Calculated properties

r²SCAN predicts that a nearest-neighbor H_i–V_O pair in zircon-type HfSiO4 (charge +1, Cs symmetry, atom: the defect's H, with 1 Si and 1 Hf as neighbours) (remark: the H fills the vacancy) has an angle at the hydrogen atom between its bonds to Si and Hf of 161 deg.